Calculated properties

compound & symmetry & system & functional & remark & result \\
\hline
Li$_{2}$Ba$_{2}$PSb & No. 187 & - & LDA & doubtful: it includes the strain energy of another functional's geometry & ΔE$_{f}$ -0.96 eV/atom \\
Mg3Cd2ZnTe6 & P-4m2 & neutral Zn-on-Mg antisite (site 2 of 2), 48-atom cell & HSE06 & - & calculated widest DOS gap near the Fermi level E$_{F}$ 2.263 eV; calculated occupied-unoccupied gap 2.263 eV \\
In$_{3}$Al$_{3}$As$_{4}$Sb$_{2}$ & No. 3 & magnesium-on-indium substitution (next to 2 As and 2 Sb), 1 of 6 replaced & r2SCAN & doubtful & substitutional energy 0.06 eV \\
SrAuP(11-20) & No. 194 & t$_{film}$ = 6.5 Å & LAK & doubtful: it includes the strain energy of another functional's geometry & surface formation energy 0.76 J m⁻² \\
MgCdSe2 & Cm & - & optB86b-vdW & - & calculated energy gap 1.41 eV \\
Sc$_{2}$Co$_{3}$Ga & No. 194 & - & PBEsol & - & incompressibility 157 GPa \\
SrMg$_{2}$PtGa & No. 107 & - & PBEsol & - & N(E) within ~0.2 eV of E$_{F}$ 0.523 states/eV per atom \\
La$_{6}$Ni$_{2}$In$_{2}$SbS$_{13}$ & No. 143 & - & HSE06 & not the ground state & max. atomic spin moment m$_{s}$ 1.554 Bohr magnetons \\
MoCo$_{5}$Pt$_{6}$(001) & No. 71 & t$_{film}$ = 17.0 Å & EAM (force field) & - & surface formation energy 2.42 J m⁻² \\
Cu$_{5}$GaAl$_{2}$(100) & No. 139 & t$_{film}$ = 10.5 Å & r2SCAN+SOC & doubtful: it includes the strain energy of another functional's geometry & surface formation energy 1.19 J m⁻² \\
A15 Nb$_{3}$Au & - & lead-on-niobium substitution, 1 of 24 replaced & r2SCAN & - & N(E) within ~0.4 eV of E$_{F}$ 1.030 states/eV per atom \\
HgZn3STe3 & P3m1 & (11-20) surface, 6.4 Å film & HSE12s & - & electron affinity χ 3.43 eV \\
SrLa$_{2}$InN & No. 123 & neutral lanthanum-on-strontium antisite, 30-atom simulation cell & r2SCAN & - & average outward movement of the atoms coordinating the defect site -0.120 Å; maximum change in position of a host atom 0.120 Å \\
MnCo10Ni & Pmm2 & - & PBEsol+DMFT & - & long-time d-shell moment in the paramagnet (maximum over sites) 1.016 Bohr magnetons; largest instantaneous d-electron local moment 2.329 Bohr magnetons; m*/m$_{band}$ 1.988 \\
Ni$_{5}$Cu(11-20) & No. 187 & t$_{film}$ = 6.1 Å & EAM (force field) & - & surface formation energy 3.25 J m⁻² \\
Co7Pt3 & C2/m & (100) surface, 12.8 Å film & r2SCAN & - & WF 4.66 eV \\
Ir$_{2}$ZnGa & No. 123 & neutral iridium-on-zinc antisite, 32-atom supercell, referenced to the pure elements & HSE06 & doubtful: it includes the strain energy of another functional's geometry & energy of formation 1.96 eV \\
GaAlNP & No. 31 & - & PET-OMat-S (machine-learned potential) & - & ΔE$_{f}$ -0.46 eV/atom \\
Sc$_{2}$O$_{2}$ClBr & - & selenium-on-bromine substitution in a sheet, 1 of 4 replaced & HSEsol & doubtful & electron affinity χ 6.08 eV \\
stannite Cu$_{2}$ZnGeTe$_{4}$ & - & platinum-on-zinc substitution, 1 of 4 replaced & r2SCAN+SOC & doubtful: it includes the strain energy of another functional's geometry & substitutional energy 1.06 eV \\
La5SnTe4 & I4/m & (100) surface, 10.2 Å film & HSE06 & doubtful: it includes the strain energy of another functional's geometry & surface formation energy 0.69 J m⁻² \\
Sn5Ge7 & P3 & Al substituting for Sn (next to 1 Ge and 3 Sn), 1 in 15 & PBEsol & - & N(E) within ~0.4 eV of E$_{F}$ 0.143 states/eV per atom \\
Ta$_{2}$Nb$_{5}$ & No. 12 & molybdenum-on-niobium substitution (next to 9 Nb and 5 Ta), 1 of 20 replaced & r2SCAN+SOC & - & N(E) within ~0.4 eV of E$_{F}$ 1.267 states/eV per atom \\
Pt$_{2}$GeBi & No. 57 & - & r2SCAN+SOC & - & ΔE$_{f}$ -0.26 eV/atom \\